DFT results

[r2SCAN] AlRh4Mg3 (space group I41/amd), (110) slab: surface energy σ = 1.85 J m⁻²
[r2SCAN] AlRb5O4 (space group Pbca): average volume per atom = 22.1 Å3/atom
[HSE06, of the electrons alone, at long wavelengths] Nb4Li2O11 (space group Cc): n = 2.136, birefringence = 0.110
[r2SCAN] Zn3Cu3Nd2Ge3 (space group P-62m): rigidity modulus = 46 GPa, modulus of elasticity in tension = 117 GPa